Simulation summary

olivine-structured beryllium aluminate (100) covered by nickel monoaluminide (110) by r2SCAN+rVV10 → vertical distance across the interface 1.85 Å